{"formula": "rhombohedral CsNiS2", "sg": "#166", "xc": "r²SCAN", "energy of formation [eV/atom]": -0.62}
{"formula": "CsRbH2Te2", "sg": "P21/m", "case": "2 + 2 superlattice", "xc": "r²SCAN", "energy of formation [eV/atom]": -0.66}
{"formula": "NbW3", "sg": "Immm", "xc": "PBEsol", "energy of formation [eV/atom]": -0.06}
{"formula": "tetragonal Mn2Mo2Fe", "sg": "#85", "case": "superlattice with a 2 + 2 repeat", "xc": "SevenNet-l3i5 (machine-learned potential)", "energy of formation [eV/atom]": 0.08}
{"formula": "Yb2PdPtSb2", "sg": "Pmn21", "case": "2 + 2 superlattice", "xc": "r²SCAN", "energy of formation [eV/atom]": -1.07}
{"formula": "hexagonal MgPtAl", "sg": "#194", "xc": "HSE06", "remark": "doubtful: it includes the strain energy of another functional's geometry", "energy of formation [eV/atom]": -0.91}
{"formula": "monoclinic PbSi5", "sg": "#11", "xc": "r2SCAN+SOC", "remark": "doubtful: it includes the strain energy of another functional's geometry", "energy of formation [eV/atom]": 0.23}
{"formula": "TiTaBi", "sg": "P4/nmm", "xc": "HSE06", "energy of formation [eV/atom]": 0.03}